First-principles data

(101) orthorhombic barium orthosilicate surface, terminated by 2 O over Ba, from the bulk band edges by HSE06 => conduction band minimum below the vacuum level -0.56 eV
1T-tin diselenide (P3̄m1, #164), F_{Se}, at the allowed chemical potentials that minimize its formation energy by r2SCAN+rVV10 with HSE06 band edges => formation energy E_f of the defect with charge +1 for a Fermi level at the top of the valence band -0.37 eV, formation energy E_f of the defect with charge 0 for a Fermi level at the top of the valence band 0.91 eV
SnCdAg₂S₄ (Pc, #7), Sn_{Cd}, at the allowed chemical potentials that minimize its formation energy by r2SCAN+rVV10 with HSE06 band edges (remark: further charges may be stable) => formation energy E_f of the defect with charge +2 for a Fermi level at the top of the valence band -0.58 eV, formation energy E_f of the defect with charge +1 for a Fermi level at the top of the valence band 0.21 eV, formation energy E_f of the defect with charge 0 for a Fermi level at the top of the valence band 0.97 eV
Bi₄Cu₃La₃ (I4̄3d, #220), V_{La}, at the allowed chemical potentials that minimize its formation energy by r2SCAN+rVV10 with HSE06 band edges => formation energy with the Fermi level at midgap 2.20 eV
Zr2Au (I4/mmm), (101) surface, ending in Zr over Zr by r2SCAN => vacuum work function 3.56 eV
(110) Sn₂Mg₂As₃P surface (C2, #5), terminated by a half-occupied layer of As over Mg, from the bulk band edges by r2SCAN+rVV10 => ionisation energy 4.66 eV
(011) SnCa₂Se₃ surface (Immm, #71), terminated by a half-occupied layer of Sn over Se, from the bulk band edges by HSE06 => conduction band minimum below the vacuum level 2.94 eV
SbSe₂ (C2/m, #12), V_{Se}, Wyckoff position 4i (0.39, 0, 0.93) by r2SCAN+rVV10 with HSE06 band edges (remark: further charges may be stable) => (0/2-) thermodynamic transition level above the valence band edge 1.03 eV, (0/2-) thermodynamic transition level below the conduction band edge 0.18 eV
MgSrSi (Pnma, #62), Hᵢ, at the allowed chemical potentials that minimize its formation energy by r2SCAN with HSE06 band edges (remark: further charges may be stable) => formation energy with the Fermi level at midgap 0.77 eV
ordered InSe₀.₂₅S₀.₇₅ (Pmn2₁, #31) by HSE06 => calculated energy band gap of an isolated layer 2.13 eV
(211) Zn₄P₆N₁₂Te surface (I4̄3m, #217), terminated by a half-occupied layer of N over N by r2SCAN => vacuum work function 5.91 eV
(111) ordered InSb₀.₁₂₅As₀.₈₇₅ surface (F4̄3m, #216), terminated by a half-occupied layer of In over SbAs₃ by r2SCAN+rVV10 => vacuum work function 4.75 eV